Computed values

At the DFT-PBEsol level, Ca$_2$AuO$_2$Cl (space group R$\bar{3}$m, #166) shows a stiffness matrix element C33 of 114.4 GPa, a stiffness matrix element C44 of 16.98 GPa, a Poisson's ratio (Voigt–Reuss–Hill average) of 0.346, a v$_L$ (polycrystal) of 4.307 km/s, a S-wave velocity of the polycrystalline material of 2.092 km/s and a Debye characteristic temperature from elastic data of 264.4 K.
At the DFT (r2SCAN) level, BaAl$_4$Se$_7$ (space group C2/c, #15) shows a volumetric mass density of 3.793 g cm⁻³, a mean nearest-neighbour distance of 2.436 Å, a unit-cell edge length a of 17.50 Å, a length of lattice vector b of 11.53 Å, a cell parameter along the c axis of 7.210 Å and a lattice angle β of the conventional cell of 106.1 °.
At the rev-vdW-DF2 level, Bi$_3$SbSTe$_5$ (space group R3m, #160) shows an electron effective mass m* of 0.13 m₀.
At the HISS level, IrCo2CuAl4 (space group R-3m) (remark: doubtful: the cells may be in different spin or electronic states, so their differences needn't come from the stated change) shows an average volume per atom of 12.1 Å3/atom.
According to GFN1-xTB (tight binding), ordered Ga$_{0.5}$Al$_{0.5}$P (space group P3m1, #156) has an average volume per atom of 21.9 Å3/atom.
At the DFT-PBEsol level, CdGa$_2$S$_2$Se$_2$ (space group P1, #1) shows a K$_0$ of 39 GPa.
At the DFT (LDA) level, La$_2$Ir$_3$AlSi$_4$ (space group P$\bar{4}$m2, #115) (under 1.5 GPa pressure) shows a density of electronic states g(E) within roughly 0.2 eV on either side of the Fermi level of 0.660 states/eV per atom.
According to MS-B86bl, Ca$_3$Mg (space group Cmcm, #63) (ε_[001] = +1.5%, uniaxial) has a calculated E$_{gap}$ of 0.00 eV.